Calculated properties

At the r²SCAN+rVV10 with HSE06 band edges level, Pnma lanthanum scandate (001) grown on F-43m indium phosphide (110) shows a valence band offset (film relative to the substrate) of -2.43 eV and a conduction band offset (film relative to the substrate) of 2.03 eV.
According to r²SCAN+rVV10 with HSE06 band edges, P4/nmm lanthanum oxyfluoride (100) grown on P-3m1 Cs2PtC2 (10-10) has a valence band offset (film relative to the substrate) of -2.55 eV and a conduction band offset (film relative to the substrate) of 2.32 eV.